First-principles data

ScCu$_{5}$Ga$_{6}$Si (P1), middle pair; GGA-PBEsol; D(E) averaged from about 0.4 eV below to about 0.4 eV above E$_{F}$ 0.271 states/eV per atom